DFT results

| crystal | symmetry | system | method | cell volume per atom [Å³ per atom] |
|---|---|---|---|---|
| orthorhombic K$_{2}$Na$_{2}$TiTe$_{4}$ | C222 | - | PET-MAD-S 1.6 (machine-learned potential) | 39.7 |
| MgZn2O3 | I-4m2 | +2% biaxial strain in the (001) plane | DFT-LDA | 11.5 |